{"compound": "VAs (vanadium arsenide)", "space_group": "#63", "system": "single As ↔ V site swap, charge: 0", "method": "r2SCAN meta-GGA", "energy to exchange two nearby atoms [eV]": 6.72}
{"compound": "MgF2", "space_group": "Pbcn", "system": "S on F's site", "method": "r2SCAN with HSE06 band edges", "remark": "further charges may be stable", "transition level above valence band (+3/+1) [eV]": 2.40, "transition level below conduction band (+3/+1) [eV]": 7.26, "transition level above valence band (+1/0) [eV]": 3.64, "transition level below conduction band (+1/0) [eV]": 6.02, "transition level above valence band (0/-1) [eV]": 5.74, "transition level below conduction band (0/-1) [eV]": 3.92}
{"compound": "Sc2SeS2", "space_group": "Immm", "system": "neutral Se vacancy, Se-rich", "method": "r2SCAN meta-GGA", "unrelaxed formation energy [eV]": 4.49, "change of net moment [μB]": 0.0}
{"compound": "ScFe4Si2 (1 0 0) surface", "space_group": "#58", "system": "half a layer of Sc termination above Fe", "method": "r2SCAN meta-GGA", "surface energy [J/m²]": 2.27}
{"compound": "Ti2Ir2BiAs", "space_group": "#6", "system": "N atom occupying an As lattice site (N_As), 1a site at x = 0.99, y = 0, z = 0.51, growth conditions giving the lowest defect formation energy", "method": "r2SCAN with HSE06 band edges", "remark": "further charges may be stable", "formation energy with Fermi level at valence band top (charge -1) [eV]": 6.79, "formation energy with Fermi level at valence band top (charge -2) [eV]": 7.12, "formation energy with Fermi level at valence band top (charge -3) [eV]": 7.89, "formation energy with Fermi level at valence band top (charge -4) [eV]": 9.19}
{"compound": "HgInAsSe", "space_group": "#160", "system": "Mg atom occupying an In lattice site (Mg_In)", "method": "r2SCAN+rVV10 with HSE06 band edges", "transition level above valence band (0/-1) [eV]": 0.02, "transition level below conduction band (0/-1) [eV]": 0.18}
{"compound": "anti-Ruddlesden–Popper Ca4As2O (1 0 3) surface", "space_group": "#139", "system": "half a layer of Ca termination above As, from the bulk band edges", "method": "HSE06 hybrid DFT", "electron affinity [eV]": 0.37}
{"compound": "Na2MgSi5O12", "space_group": "#13", "system": "antisite Na on the Mg sublattice (Na_Mg)", "method": "r2SCAN with HSE06 band edges", "remark": "further charges may be stable", "emission width at 300 K (electron capture at charge 0) [eV]": 0.67}